{"formula": "wurtzite GaN", "sg": "P63mc", "case": "Fe on Ga's site next to P on N's site, charge +1, spin 2, about C3v symmetry, nucleus: Ga with 4 N at 1.92 to 1.98 Å, 2.91 Å from the atom with the most spin, mean of 3 alike", "xc": "r2SCAN on HSE06 geometries", "remark": "may be spin-contaminated", "⁶⁹Ga nuclear quadrupole coupling eQV_zz/h [MHz]": 15.4, "N↑ − N↓ in the atom's Voronoi cell [electrons]": 0.004}
{"formula": "single Ru adatom at a close-packed step on vicinal Pd(100)", "xc": "PBEsol", "remark": "the same calculation in r2SCAN+rVV10 missed its lab check on barriers; the adatom is metastable, as it's lower once it enters or rearranges the surface", "upper-terrace surface diffusion activation energy, hop mechanism [eV]": 1.186, "Ea for hopping along the step foot [eV]": 0.791, "interlayer hopping barrier Ea, upper step edge → lower terrace [eV]": 1.510, "Ehrlich–Schwoebel barrier for hopping (step-descent saddle energy minus terrace saddle energy) [eV]": 0.418, "descent saddle-point energy for the exchange mechanism, relative to the upper-edge adsorption site [eV]": 0.347, "ES barrier for descent by exchange, E_saddle(step) − E_saddle(terrace) [eV]": -0.745}
{"formula": "amorphous In-Ga-Zn-O (In:Ga:Zn = 2:1:3)", "case": "O atom (bonded to 1 In, 1 Ga and 1 Zn; 3.60 Å from the defect) at interstitial H (charge -1; as a hydroxyl; nearest metals Zn at 2.3 Å, Zn at 2.4 Å, Zn at 2.5 Å, Zn at 2.6 Å and In at 2.8 Å)", "xc": "LAK on r2SCAN geometries", "remark": "such values missed their lab check; a learned potential made the glass; metals trap two of the electrons, and in HSE06 such forms are almost never as stable as charge +1; includes a lasting rearrangement of the glass", "C_Q (e²qQ/h) of ¹⁷O [MHz]": -3.86}
{"formula": "conversion of [Ti(OH)4(H2O)2] to [Ti(NH3)(OH)4(H2O)] in water with uptake of NH3 and release of H2O", "xc": "r2SCAN-D4/SMD//B3LYP-D4 with no outer waters", "remark": "not checked against measurements, and ωB97M-V/SMD's mean absolute error on binding constants is 9.3 log units", "log_10 K (25 °C)": 3.1}